Simulation summary

1. rhombohedral Al4HfZrC5 (R3m, No. 160): PET-OMat-S (machine-learned potential) atomic volume 12.0 Å^3/atom
2. trigonal ZnNiSb2 (P-3m1, No. 164), keeping the AuNiSb2 lattice: PBE electronic DOS in a window of about ±0.2 eV centered on the Fermi energy 0.428 states/eV per atom, average v_F 6.023 10⁵ m/s
3. rock salt HfC (Fm-3m, No. 225), +2% [001] uniaxial strain, lateral dimensions fixed: PBE+SOC electronic DOS in a window of about ±0.2 eV centered on the Fermi energy 0.135 states/eV per atom
4. V2AlC MAX phase, 3 GPa: PBE lattice parameter along the a axis 2.896 Å, unit-cell parameter c 13.08 Å, ρ_calc 4.925 g cm⁻³, mean distance to the closest neighbouring atom 2.192 Å, avg. NN distance at the V site (3 neighbors) 2.017 Å; vs measured: V2AlC (MAX phase, P63/mmc) at ambient pressure: a = 2.91, c = 13.19 Å; V2AlC (P63/mmc) at ambient pressure: density = 4.81 g/cm³ (polycrystal)
5. rhombohedral AlIn2GaO6 (R3, No. 146): PBEsol atomic volume 11.0 Å^3/atom
6. MnNi3 (P4/mmm), -0.8% uniaxial strain along [001]: PBE maximum spin magnetic moment on a single atom 2.908 μ_B, strain energy 0.298 meV/atom, σ_uniaxial (tensile > 0) -1.079 GPa; vs measured: unstrained MnNi3 (Cu3Au type, ordered, Pm-3m): ordered moment = 3.18 μB (for Mn, 298 K, neutron diffraction)
7. SnCl4 (P2/c): r²SCAN+D3(BJ) minimum distance from Cl to its nearest neighbors 2.322 Å, maximum distance from Cl to its first-shell neighbors 2.596 Å
8. half-Heusler ScPdSb: LDA electron band mass 0.84 mₑ
9. Al4PAs2Sb (P3m1): LDA lowest zone-centre optic mode frequency (negative when imaginary) 48.73 cm-1
10. Ba6SnPbO2 (Fm-3m): LDA (remark: doubtful: it includes the strain energy of another functional's geometry) ΔH_f -1.55 eV/atom
11. hexagonal TiZrC2 (P6_3mc, No. 186): LDA harmonic mean of the directional hole effective masses 0.572 mₑ
12. RuAs4 (P-1): PET-OMAD-S (machine-learned potential) lowest zone-centre optic mode frequency (negative when imaginary) 96.60 cm-1
13. vacancy-ordered double perovskite Rb2SnBr6 (Fm-3m, No. 225), ε_biax = +3% in the (110) plane, all other strains zero: PBEsol (remark: without LO-TO splitting) ω_max(Γ) 208 cm-1
14. orthorhombic K2Pd3Se4 (Fddd, No. 70): PET-OMAD-S (machine-learned potential) ΔH_f -0.69 eV/atom
15. SiO2 (P6422), +0.8% biaxial strain in the (0001) plane: PBEsol strain energy 0.709 meV/atom, average in-plane stress (tensile positive) 1.145 GPa
16. tetragonal ZnAl7 (P4/mmm, No. 123): PBEsol B_0 82 GPa
17. orthorhombic TlSbSeTe (Pmm2, No. 25), keeping the TlSbSTe lattice: rVV10 (remark: doubtful) electronic DOS in a window of about ±0.4 eV centered on the Fermi energy 0.493 states/eV per atom
18. rhombohedral Mo2Si5C7 (R3m, No. 160), ε_biax = +3% in the (0001) plane, all other strains zero: PBEsol electronic DOS in a window of about ±0.4 eV centered on the Fermi energy 0.268 states/eV per atom, strain energy 29.89 meV/atom, average in-plane stress (tensile positive) 13.78 GPa
19. monoclinic MgYGaSnN4 (Pm, No. 6): PBEsol ΔH_f -0.67 eV/atom
20. GeSb2Te4, sheet: vdW-DF electron affinity χ 4.25 eV
21. orthorhombic GaAl2As3 (Imm2, No. 44), 3 GPa: HSE06@PBE calculated E_g^dir 2.398 eV
22. MgAl2SiO6 (P-3m1), +1.5% biaxial strain in the (0001) plane: PBE+D3(BJ) atomic volume 10.3 Å^3/atom
23. GaAl2Sb3 (Imm2), -2% uniaxial strain along [010]: PBE lattice parameter along the a axis 4.412 Å, b 12.95 Å, unit-cell parameter c 6.272 Å, ρ_calc 4.533 g cm⁻³, mean distance to the closest neighbouring atom 2.678 Å, minimum distance from Ga to its nearest neighbors 2.675 Å
24. cubic NaAsF6 (Fm-3m), on the lattice of NaPF6: PBEsol (remark: without LO-TO splitting) ω_max(Γ) 715 cm-1